Calculations on Y<sub>7</sub>TaIr<sub>6</sub>Au<sub>2</sub> intermetallic (Imm2, no. 44) (far pair) with r2SCAN yield a shortest distance between the two Ta atoms of 4.625 Å.